{"formula": "TiO2(001) (anatase, hydroxylated, terminal OH at 4.7 nm⁻²)", "case": "F atom (bonded to 2 Ti of the surface) of reacted HF (split into F (on Ti) and H (on O)), adsorbed at a surface density of 0.78 × 10¹⁴ per cm²", "xc": "r²SCAN+rVV10", "remark": "the real surface's full reconstruction is left out; other products may be lower", "shortest adsorbate–surface F–Ti distance [Å]": 2.00, "longest F–Ti bond length to the surface [Å]": 2.26, "perpendicular height above the outermost heavy atom of the adsorbate-free substrate [Å]": -1.7}